formula & symmetry & case & functional & remark & PL band width W(0 K) for electron capture by the +1 state [eV] \\
\hline
monoclinic HfO2 & P21/c & Au on Hf's site, net spin 0 μB at charge +1 and 1 μB at charge 0, in a metastable form at charge 0 & HISS & one charge is never the lowest (negative U); such values missed their lab check & 0.66 \\